DFT results

transition-state theory on PBEsol with r2SCAN+rVV10's prefactor gives a single adsorbed Cu atom on Cu(111) surface-alloyed with Zr to 25% of the top layer (remark: not checked against measurements; the added element's arrangement is assumed) a hopping rate per path in the easiest direction at 25 °C of 27 s⁻¹, a hopping rate per path in the easiest direction at 100 °C of 5000 s⁻¹, a hopping rate per path in the easiest direction at 250 °C of 1.9e+06 s⁻¹ and a hopping rate per path in the easiest direction at 400 °C of 5.3e+07 s⁻¹.